First-principles data

1. NaH (Pm-3m): r2SCAN meta-GGA mean Bader basin volume (Na) 9.5 Å³, mean Bader basin volume (H) 15.7 Å³